Computed values

O vacancy with 2 N in place of 2 O beside it near the interface of monoclinic HfO2(001) on amorphous SiO2, at a depth of 0.7 Å in monoclinic HfO2 from interface 1 by TASK (remark: one site in one model; a metastable level in HSE06; a nearby site is lower; a lower state of another sort isn't counted; the same calculation in HSE06 missed its lab check) => thermodynamic transition level ε(+3/+2) referenced to the valence band maximum of monoclinic HfO2 0.59 eV, thermodynamic transition level ε(+2/+1) referenced to the valence band maximum of monoclinic HfO2 1.16 eV